crystal	symmetry	functional	remark	result
orthorhombic ZrPdGe	Cmc21, #36	DFT (r2SCAN)	-	cell volume per atom 17.8 Å^3/atom
tetragonal Ba2NiSbO6	I4/mmm, #139	DFT (PBEsol)	doubtful: the average over energy may be far from the value at the Fermi level itself, and can even change the other way	near-Fermi-level density of states (DOS, window half-width ≈ 0.4 eV) 0.398 states/eV per atom